r²SCAN ΔSCF on r²SCAN+rVV10 geometries gives an O atom (in C5MoO5; bonded to C, and to 3 Ta of the surface; one of 3 alike) of the adsorbed product of the step Mo(CO)6 → Mo(CO)5* + CO* on adsorbate-free Ta (110) facet (coverage 0.81 × 10¹⁴ cm⁻²) (remark: not checked against measurements; the product may have lower forms) an O 1s XPS chemical shift (work function of the adsorbate-free surface added) from O bound to C in gas-phase molybdenum hexacarbonyl of -2.80 eV, an initial-state part of the O 1s shift (relative to O bonded to C in gaseous hexacarbonylmolybdenum, after adding the adsorbate-free surface's work function) of 0.17 eV and a final-state (screening) part of the O 1s shift (relative to O bonded to C in gaseous hexacarbonylmolybdenum, after adding the adsorbate-free surface's work function) of -2.97 eV. HSE06 ΔSCF on r²SCAN geometries gives an O atom (neighbours Zn at 1.95 Å (which has 4 O), In at 2.11 Å (5 O), In at 2.15 Å (5 O); 2.57 Å from the defect) at interstitial H (charge -1; as H on metal; nearest metals In at 1.8 Å, In at 2.3 Å, In at 2.7 Å, In at 3.0 Å and Ga at 3.2 Å) in amorphous In-Ga-Zn oxide (In:Ga:Zn = 3:1:1) (remark: not checked against measurements; a learned potential made the glass; usually not the lowest form at this charge; without the cell's charged background, about 0.2 eV higher per unit of positive charge) a core-electron binding energy shift ΔCEBE of O 1s from the O mean in the defect-free film of -0.72 eV.